Simulation summary

Q: What does r2SCAN+rVV10 give for one triplet O2 molecule in amorphous Y2O3 (at one cell's lowest site, centred 1.37 Å from the nearest atom of the undisturbed glass, closest contact O to O 2.54 Å) (remark: not checked against measurements; a learned potential made the glass; bonds of the glass change; the search can miss sites where the gas takes an electron or reacts; counted from a lower form of the glass; the gas is partly an ion, which semilocal DFT favours; some of the gas's spin passes to the glass)?
A: The E_sol (vs. free gas, < 0 if bound) is 0.08 eV and the vibrational zero-point contribution to the solution energy E_sol is 0.04 eV.

Q: What does rev-vdW-DF2 give for an ordered monolayer of the phosphonic acid C8H19O3P (R-PO(OH)2 → RPO3H* + ½ H2, R = octyl) on bare Rh(111) (4.02 molecules per nm², 1 per cell)?
A: The n(gauche) for the tail bonds is 0 per cell, the mean molecule–substrate bond count is 2 per molecule and the average distance from the adsorbate's O to the surface Rh atoms it is bonded to is 2.13 Å.

Q: What does HSE06//r2SCAN+rVV10 give for initially bare MgO(100) with 11.4 O per 100 Å² replaced by S (1.41 nm² supercell) (remark: a rebuilt layer, which a real surface needn't reach; the slab may be too thin)?
A: The ΔE_vac vs. the unmodified surface (referenced to the potential deep in the slab) is 2.43 eV.

Q: What does RPBE//r2SCAN+rVV10 give for the etch step (*Ge)(*GeH)2GeH → the surface without it + GeH2(g) (GeH2 leaving, with its neighbour's H) on H-terminated Ge(110) (one H per surface Ge atom) (cell area 1.36 nm²) (remark: r2SCAN+rVV10 missed its lab check on desorption; for the first to leave a perfect terrace)?
A: The ΔE_rxn (to separated products) is 3.23 eV.

Task: estimate the r2SCAN with half a core hole result for an O atom (neighbours Ga at 1.89 Å (which has 4 O), Zn at 2.00 Å (4 O), Zn at 2.04 Å (3 O), Zn at 2.11 Å (5 O); 2.8 Å from the defect) at an O vacancy (charge +2; the missing O was bonded to 1 Ga and 3 Zn; nearest metals Zn at 2.1 Å, Zn at 2.3 Å, Zn at 2.5 Å, Ga at 3.1 Å and Zn at 3.3 Å) in amorphous oxide of Ga and Zn in the atomic ratio 1:2 (broadening width 1 eV, energies corrected to reproduce the experimental peak in ZnO) (remark: such values missed their lab check; a learned potential made the glass; includes a lasting rearrangement of the glass).
Answer: O K-edge absorption onset at a cross section of 0.25 Mb 531.91 eV, center of gravity of the O K-edge absorption from 528 to 548 eV 538.85 eV, O K-edge XANES peak energy (peak 1 of 3) 536.1 eV, O K-edge NEXAFS peak energy (2nd peak out of 3) 538.1 eV and O K-edge XANES peak position (peak 3 of 3) 542.0 eV

Task: estimate the r2SCAN+rVV10 result for one Ti atom adsorbed on Si(111) with each topmost Si atom capped by a single F (remark: this method missed its lab check on metal adatoms; may depend on the cell and k-mesh; an idealized termination; one such structure, met by chance).
Answer: adsorption energy from the free atom, once it has entered or rearranged the surface -3.943 eV

Q: What does r2SCAN+rVV10 give for one adsorbed Pt atom on an Zn(0001) substrate (remark: this method missed its lab check on metal adatoms; one such structure, met by chance)?
A: The adsorption energy from the free atom, once it has entered or rearranged the surface is -6.678 eV.

Task: estimate the HISS result for a vacant Si site near the interface between a SiO₂ overlayer and Si₀.₅Ge₀.₅(001) constrained to the in-plane lattice of Si (4.9 Å from interface 1 on the Si₀.₅Ge₀.₅ side, at a site with 2 Ge and 2 Si nearest neighbours) (remark: one site in one model; a nearby site is lower; a lower state of another sort isn't counted; a broken-symmetry spin state; the same calculation in HSE06 missed its lab check).
Answer: effective U for charge state 0 0.67 eV and effective U for charge state -1 0.40 eV

Q: What does r2SCAN meta-GGA give for dissolved Ni in Ta (space group P42/mnm) (remark: this method missed its lab check; this route is in doubt)?
A: The Q_int (equilibrium, from the most stable site) is 2.78 eV.

Task: estimate the rev-vdW-DF2 result for the band of the Si-O stretch of OH bonded to Si (the lower in wavenumber of 2 such; 6 modes per cell) at the reacting site before the step O-H* + Hf(NMe2)4 → O-Hf(NMe2)3* + HNMe2 on OH-terminated 4H-SiC(0001) (one OH per surface Si atom) (1.0 nm² surface cell) (remark: not checked against measurements; an idealized termination).
Answer: IR band intensity per simulation cell (electric field along the surface normal) 2.4 km/mol

Task: estimate the LC-ωPBE-D3(BJ)/SMD//B3LYP-D4 result for B–N bond cleavage in B(NH₂)₂–NHB(NH₂)₂ (cluster model of BN) by aqueous acid hydrolysis with H₃O⁺ (3 additional explicit water molecules, 1 M etchant, associative mechanism) (remark: this method missed its lab check; the change with temperature is unreliable; probably overstates the barrier, as another protonated group would leave first).
Answer: common logarithm of the transition-state theory (TST) rate per bond per second in 1 molar etchant at 80 °C 4.4 and common logarithm of the transition-state theory (TST) rate per bond per second in 1 molar etchant at 160 °C 6.0

Q: What does optB86b-vdW give for a bilayer of α-In2Se3-type Al2Te3 (fourfold side up) on α-In2Se3-type Al2Te3 (fourfold side down) in AbBcA BcAaB stacking (stacking order: bottom → top, anions: uppercase) (remark: not checked against measurements)?
A: The E_VBM − E_vac (top side) is -4.365 eV and the conduction band minimum relative to the top vacuum level is -3.590 eV.

Q: What does RPBE//r2SCAN+rVV10 give for the reaction H2O(g) → OH* + H* (dissociative adsorption; OH goes to the Ga atom and H to the As atom) at two bonded surface atoms (bare Ga and bare As) on clean (111)A surface of GaAs with 2×2 reconstruction (1.66 nm² supercell) (remark: not checked against measurements)?
A: The adsorption energy of the reactant before it reacts (negative values mean binding) is -0.09 eV and the energy change on going from the separated reactants to the product is 0.27 eV.

Q: What does DD-PBE0 on HSE06 geometries give for Ta_Hf–Mg_Hf in monoclinic hafnia (charge -2, spin 1/2, about C1 symmetry, nucleus: Ta with 7 O at 1.98 to 2.25 Å, part of the defect and with the most spin) (remark: transition-metal guests' couplings missed their lab check; the orbital term is left out, and may be large; the isotropic part lacks core polarization)?
A: The ¹⁸¹Ta anisotropic hyperfine parameter b (A∥ = a + 2b) is -69.6 MHz.

Task: estimate the ωB97M-V/C-PCM//B3LYP-D4 with no outer waters and a literature proton hydration energy result for [Ru(C₂H₃O₂)(H₂O)₅]⁺(aq) = [Ru(C₂H₃O₂)(OH)(H₂O)₄](aq) + H⁺(aq) (ligand, in any protonation state: acetate) (remark: the same calculation in ωB97M-V/SMD missed its lab check).
Answer: −log Ka at 25 °C 11.4

Task: estimate the HSE06 + one-dimensional multiphonon theory result for the Se_O defect in bixbyite indium(III) oxide (spin magnetic moments of 0 and 1 μB in charge states +6 and +5, respectively) (remark: it has rearranged away from the named sites; one charge is never the lowest (negative U); an unsure charge correction; one vibration describes it poorly; from an extrapolated curve; near or past the s-wave limit, so it only shows fast capture; such values missed their lab check badly, and real capture can be far faster).
Answer: direct NMP electron capture cross section, 300 K, charge state +6 1.1e-13 cm², direct NMP electron capture cross section, 150 K, charge state +6 1.3e-13 cm², direct NMP electron capture cross section, 450 K, charge state +6 1e-13 cm², electron capture coefficient Cn at 300 K by direct multiphonon capture, initial charge state +6 2.7e-06 cm³/s and activation energy of the electron capture cross-section near 300 K, charge state +6 0.00 eV

Task: estimate the r2SCAN meta-GGA result for Ge at the Σ3 (112)[1-10] symmetric tilt grain boundary in fcc Ir (one solute atom per 0.72 nm²) (remark: not checked against measurements).
Answer: free-surface segregation energy, ΔE_seg^FS, relative to substitutional solute in bulk Ir, for the lowest-energy site on either fracture surface (negative = segregation favored) -2.58 eV

Task: estimate the TASK on r2SCAN+rVV10 geometries result for a polar Pca2_1 Hf₀.₅Zr₀.₅O₂(001) slab between the O faces of two RuO₂(100) electrodes shorted together (8 cation planes thick, ordered alloy, rutile RuO2 strained to fit the film, abrupt single-domain model, polarization counted from cubic fluorite, with 1 O removed for each outermost cation at its top interface, at the top electrode) (remark: the same calculation in r2SCAN+rVV10 missed its lab check; an electrode reconstructed; sensitive to spin; includes any change in the interface's bonding).
Answer: change in electron Schottky barrier height on polarization reversal (P away from minus toward the electrode) -0.18 eV

Q: What does r2SCAN+rVV10 on r2SCAN geometries give for an extra nickel atom in H-free silicon oxycarbide glass containing 9% C (net charge 0, mean of the cells) (remark: not checked against measurements; the glass is a bond-switching model)?
A: The activation barrier for moving 10 Å from the ground-state site is 2.20 eV.

Q: What does r2SCAN meta-GGA give for Ni on La's site in hexagonal La2O3 (space group P-3m1) (net spin 1 μB at charge -2 and 0 μB at charge -3) (remark: it has rearranged away from the named sites; this method missed its lab check)?
A: The (-2/-3) thermodynamic transition level above the valence band edge is 3.40 eV and the (-2/-3) thermodynamic transition level below the conduction band edge is 0.82 eV.

Task: estimate the r2SCAN meta-GGA result for the Iᵢ defect in titanium disilicide (TiSi₂) (space group Fddd) (kick-out configuration with I on the Si site, in equilibrium with 1 bar HI and 1 bar H₂, provided no compound precipitates) (remark: not checked against measurements; the small cell strains the interstitial, raising its energy).
Answer: base-10 logarithm of the solid solubility of iodine at 100 °C in atoms per matrix atom -72.6, base-10 logarithm of the solid solubility of iodine at 400 °C in atoms per matrix atom -42.8 and base-10 logarithm of the solid solubility of iodine at 800 °C in atoms per matrix atom -28.9

Q: What does r2SCAN ΔSCF give for an O atom (neighbours In at 2.03 Å (which has 5 O), In at 2.11 Å (5 O), In at 2.19 Å (4 O); 2.59 Å from the defect) at an O vacancy (charge +2; the missing O was bonded to 3 In; nearest metals In at 2.3 Å, In at 2.5 Å, In at 2.8 Å, In at 3.0 Å and In at 3.1 Å) in amorphous 4:1:1 indium-gallium-zinc oxide (remark: not checked against measurements; a learned potential made the glass; without the cell's charged background, about 0.2 eV higher per unit of positive charge)?
A: The oxygen 1s core-level binding energy minus its mean value in the film without defects is -0.31 eV.

Task: estimate the RPBE//r2SCAN+rVV10 result for the etch step (*N)2(*NH)SiF + FNO(g) → (*N)2SiF2 + *NH(NO) (FNO breaking the Si-N back bond (to *NH)) on β-Si₃N₄(0001) slab covered with 6.0 F/nm² and 6.0 NH/nm² (cell area 1.50 nm²) (remark: not checked against measurements).
Answer: ΔE_ads prior to reaction (< 0 when bound) 0.08 eV and E_rxn (product minus isolated reactants) 1.83 eV

Q: What does r2SCAN with HSE06 band edges give for interstitial Pt in InAlP2 (space group P-4m2) (in the growth that favours it most, with chemical potentials relative to the elements of -1.34 eV for Pt) (remark: a lower state may be missing; the defect may not keep this charge in a larger cell; an unsure finite-size correction; not checked against measurements)?
A: The E_f(q = +3, EF = E_VBM) is 2.70 eV.